Simulation summary

compound & case & theory & remark & result \\
\hline
fluorine-terminated silicon (100) in the 2×1 reconstruction (one F at each end of every dimer) & recoil ejection of F from the surface, kick 50° from the outward normal at a random open azimuth to the F atom, which has 1 F-Si bond to the surface and is outermost, 1.18 nm² cell at 0 K & r2SCAN+rVV10 on r2SCAN geometries & the same calculation in r2SCAN missed its lab check on differences between elements' cohesive energies & vertical dissociation energy for removing a neutral fluorine atom at fixed geometry 5.76 eV \\
α-cristobalite SiO2(101) with 2.4 OSiMe3 and 2.4 OH per nm² & recoil ejection of H from the surface, kick along the outward normal to the H atom, which has 1 H-C bond to the surface and is outermost, 1.63 nm² cell at 0 K & HSE06 on r2SCAN geometries & not checked against measurements & vertical dissociation energy for removing a neutral hydrogen atom at fixed geometry 4.87 eV \\